r²SCAN+U run on CoP₄O₁₁ (space group P2₁/c) finished: ρ = 2.84 g/cm³
r²SCAN run on GaSiF₅ (space group Immm) (remark: elastically unstable) finished: ρ = 2.95 g/cm³
r²SCAN run on Rh-Pd-In compound RhPd₂In₃ (space group P4/mmm) (remark: elastically unstable) finished: ρ = 10.7 g/cm³
r²SCAN run on uranium aluminum carbide (U₂Al₃C₄) (space group P6₃/mmc) finished: ρ = 8.43 g/cm³